Simulation summary

* Sr2Ni4Si3 [I-4m2]: PET-OMat-S (machine-learned potential) Voigt–Reuss–Hill shear modulus 36.09 GPa, VRH Young's modulus 95.00 GPa, elastic constant C11 135.0 GPa, elastic constant C12 47.33 GPa, elastic constant C13 69.59 GPa, elastic constant C33 135.8 GPa
* TiGa4O8 [C2/m]: r2SCAN calculated minimum direct band gap 2.992 eV
* InSnCrF6 [P3]: r2SCAN+rVV10 (remark: doubtful) net magnetic moment μ 0.33 μB per atom
* Cs2GeCl5Br [I4mm], +3% strain along [001], no Poisson relaxation: r2SCAN calculated E_gap 2.28 eV
* VMn3Ag3S8 [R-3m], (0001)-plane biaxial strain: +0.75%: SevenNet-l3i5 (machine-learned potential) strain energy Es 0.582 meV atom⁻¹, average in-plane stress (tensile positive) 0.667 GPa
* Sn4TaS6Se4 [P3m1]: LDA (remark: doubtful: it includes the strain energy of another functional's geometry) formation energy from the elements -0.52 eV atom⁻¹
* Li2HgSiSe4 [Aem2]: r2SCAN calculated E_gap 2.11 eV
* MgK2Rb2P2 [R-3m]: PBEsol elastic constant C13 6.45 GPa, elastic constant C33 36.67 GPa, elastic constant C44 4.93 GPa, Poisson's ratio (Voigt–Reuss–Hill average) 0.301, isotropic aggregate VP 3.431 km s⁻¹, transverse elastic wave velocity in the polycrystal 1.831 km s⁻¹
* Rb2MnI4 [I4/mmm]: MACE-MPA-0 (machine-learned potential) (remark: not the ground state) formation energy from the elements -1.19 eV atom⁻¹
* CTe2 [P4_2/mnm]: LDA calculated minimum direct band gap 1.639 eV
* C4OS5 [Pc], at 4 GPa: r2SCAN+D3(BJ) hole effective mass (harmonic mean over directions) 1.423 m0
* CrO3 [Pm-3m]: r2SCAN (remark: not the ground state) average DOS within approximately ±0.2 eV of the Fermi level 0.333 states/eV per atom, average Fermi velocity 3.856 10⁵ m/s, largest atomic spin magnetic moment 3.134 μB
* Ni2LaC4 [I4_1/amd], constrained to the LaNi2O4 lattice: PBEsol average DOS within approximately ±0.4 eV of the Fermi level 0.258 states/eV per atom
* Nb5C4N [R-3m], at 2.5 GPa: r2SCAN+SOC mean atomic volume 11.1 Å³ per atom
* GaPt2Fe [I4/mmm], uniaxially strained by +2% along [001]: WC mean atomic volume 14.2 Å³ per atom
* GeSe2 [Fdd2], (100)-plane biaxial strain: -2.4%: r2SCAN maximum first-shell bond length around selenium 2.378 angstrom, ε⊥ (normal to the (100) plane) 1.532 %